At the r2SCAN+U+rVV10 level, MnFe2Cl6 [Ibam] shows a magnetic moment of 0.0 μB per atom.